Computed values

| Formula | Symmetry | Method | Remark | net magnetic moment μ [μB/atom] |
|---|---|---|---|---|
| Bi1 Cu3 O4 | P63/mmc | rev-vdW-DF2 | doubtful | 0.2 |
| Ca2 O6 Ru1 Sc1 | C2/m | vdW-DF-C09 | - | 0.3 |